Within LAK on r²SCAN geometries, a Zn atom (bonded to 4 O at 1.89 to 1.99 Å) in a-InGaZnO4 (no defects, quench #6) (remark: such values missed their lab check; a learned potential made the glass) is found to have a nuclear quadrupole coupling constant C_Q of ⁶⁷Zn of -18.2 MHz.